otherwise H-terminated Si(110), reaction C2H2(g) → C2H2* (addition to dangling bonds; one C atom bonds to each site) at two top atoms that surface each other across a trough (bare Ge and bare Ge), 1.25 nm² supercell / r2SCAN+rVV10 / difference in zero-point energy between the transition state and the adsorbed state -0.02 eV / ZPE correction to the transition state energy, referenced to the separated reactants -0.01 eV / ΔE_ZPE of adsorption, prior to reaction 0.01 eV / zero-point correction to ΔE_rxn, from the separated reactants to the product 0.13 eV
hydroxylated α-Al2O3(1-102), with 4.1 terminal OH and 4.1 bridging OH per nm², reaction O-H* + HfCl4 → O-HfCl3* + HCl (first ligand exchange), 1.22 nm² supercell / r2SCAN+rVV10 / zero-point correction to the activation barrier (from an intermediate) -0.13 eV / ZPE correction to the transition state energy, referenced to the separated reactants -0.06 eV / ΔE_ZPE of adsorption, prior to reaction 0.06 eV / ZPE correction to the reaction energy, separated reactants → separated products -0.10 eV
Si(001)-2×1 with H background coverage around the reaction site and one C surface atom at the nearest like site not bonded to that site, reaction Cl* + H* → HCl(g) (recombinative desorption) at neighbouring atoms of two dimers in one row (Si-Cl and Si-H), 2.36 nm² supercell / r2SCAN+rVV10 / E_ZPE(TS) − E_ZPE(initial state) -0.09 eV / change in the reaction energy on including ZPE, with the products fully separated -0.08 eV
Mo(110) with 3.6 F/nm² on the terrace, etch step *MoOF2 + *F → MoOF3(g) (the Mo is an adatom, and takes F from the terrace), 1.12 nm² supercell / r2SCAN+rVV10 / ZPE(TS) − ZPE(IS) -0.01 eV
Ru(0001) with 1.0 O/nm² on the terrace, etch step *Ru + *O → RuO(g) (the Ru is an adatom, and takes O from the terrace), 1.01 nm² supercell / r2SCAN+rVV10 / ZPE(TS) − ZPE(IS) -0.03 eV
CoCl₂ surface with (101̄4) orientation, ligand transfer Cl* + HCOOH → HCOO* + HCl, which hands HCOO to a top Co atom (originally bonded to 5 Cl), 1.49 nm² supercell / r2SCAN+rVV10 / ZPVE correction to the activation barrier from the adsorbed state -0.12 eV / ZPE correction to the transition-state energy (vs. separated reactants) -0.07 eV / zero-point vibrational energy correction to the adsorption energy before reaction 0.05 eV / ZPE correction to the reaction energy (separated reactants → separated products) -0.11 eV
(101) face of low cristobalite (SiO₂) bearing 4.9 Cl atoms per nm², etch step (*O)3SiCl + HF(g) + H2O(g) → (*O)3SiF + HCl(g) + H2O(g) (HF replacing Cl, with H2O as the proton's relay), cell area 1.63 nm² / r2SCAN+rVV10 / change in zero-point energy from the adsorbed reactant to the transition state 0.01 eV / zero-point energy correction to the TS energy with respect to the isolated reactants 0.16 eV / change in zero-point energy on co-adsorption of the two molecules before they react 0.16 eV / ZPE correction to the reaction energy (separated reactants → separated products) -0.03 eV
H-terminated GaN(0001), reaction GaCH3(g) + H* → GaH(CH3)* (insertion in a surface bond) at a surface Ga atom, fractional H surface coverage 0.75, slab supercell with 1.05 nm² surface area per side / r2SCAN+rVV10 / difference in zero-point energy between the transition state and the adsorbed state -0.03 eV / ZPE correction to the transition state energy, referenced to the separated reactants 0.07 eV / ΔE_ZPE of adsorption, prior to reaction 0.10 eV
Si(001)-2×1 with H background coverage around the reaction site and one P surface atom at the nearest like site not bonded to that site, reaction SiH2Cl2(g) → SiH2Cl* + Cl* (dissociative adsorption) at the two atoms of one dimer (bare Si and bare Si), no H bonded to P, surface unit cell of 2.36 nm² / r2SCAN+rVV10 / difference in zero-point energy between the transition state and the adsorbed state -0.01 eV / ZPE correction to the transition state energy, referenced to the separated reactants 0.00 eV / ΔE_ZPE of adsorption, prior to reaction 0.01 eV / zero-point correction to ΔE_rxn, from the separated reactants to the product 0.02 eV
β-Si₃N₄(0001) with a mixed termination of 6.0 OH nm⁻² and 6.0 NH nm⁻², etch step (*N)2(*NH)Si(OH) + HF(g) → (*N)2(*NH)SiF + H2O(g) (HF replacing OH, with a neighbouring group of the surface as the proton's relay), cell area 1.50 nm² / r2SCAN+rVV10 (remark: the saddle covers only a later part of the step; the surface is metastable, as it has a lower form) / change in zero-point energy from the adsorbed reactant to the transition state 0.01 eV / zero-point energy correction to the TS energy with respect to the isolated reactants 0.09 eV
mono-H-terminated Si(100)-(2×1) (one H bonded to each dimer atom), etch step (*Si)2(*SiH)SiF + HF(g) → (*Si)2SiF2 + *SiH2 (HF breaking the Si-Si dimer bond; biaxially strained by -2%), 1.14 nm² supercell / r2SCAN+rVV10 / ZPVE correction to the activation barrier from the adsorbed state -0.10 eV / ZPE correction to the transition-state energy (vs. separated reactants) -0.03 eV / zero-point vibrational energy correction to the adsorption energy before reaction 0.07 eV / change in zero-point energy from the separated reactants to the product 0.04 eV
Pt(111) with 3.7 Cl per nm² on its terrace, etch step *PtCl3 + *Cl → PtCl4(g) (the Pt is an adatom, and takes Cl from the terrace), 1.07 nm² cell / r2SCAN+rVV10 (remark: its electronic state is in doubt) / ZPE(TS) − ZPE(IS) -0.01 eV
Cu(111) with 4.6 Cl/nm² on the terrace, etch step *CuCl + *Cl → CuCl2(g) (the Cu is an adatom, and takes Cl from the terrace), 0.88 nm² supercell / r2SCAN+rVV10 / ZPE(TS) − ZPE(IS) -0.01 eV
bare bixbyite In2O3(111), ligand transfer O* + SOCl2 → O-SOCl* + Cl*, which hands Cl to a top In atom (originally bonded to 5 O), 1.78 nm² cell / r2SCAN+rVV10 / ZPVE correction to the activation barrier from the adsorbed state -0.03 eV / ZPE correction to the transition-state energy (vs. separated reactants) 0.00 eV / zero-point vibrational energy correction to the adsorption energy before reaction 0.02 eV
clean (010) facet of β-Ga₂O₃, ligand transfer O* + SiF4 → O-SiF3* + F*, which hands F to a top Ga atom (originally bonded to 3 O), 1.37 nm² supercell / r2SCAN+rVV10 (remark: the saddle covers only a later part of the step; the surface is metastable, as it has a lower form) / ZPVE correction to the activation barrier from the adsorbed state -0.01 eV / ZPE correction to the transition-state energy (vs. separated reactants) 0.03 eV
pristine Ir(111) surface, reaction MoO2Cl2 → MoOCl2* + O* (dissociative adsorption), 1.02 nm² supercell / r2SCAN+rVV10 / difference in zero-point energy between the transition state and the adsorbed state -0.01 eV / ZPE correction to the transition state energy, referenced to the separated reactants -0.02 eV / ΔE_ZPE of adsorption, prior to reaction 0.00 eV / zero-point correction to ΔE_rxn, from the separated reactants to the product 0.00 eV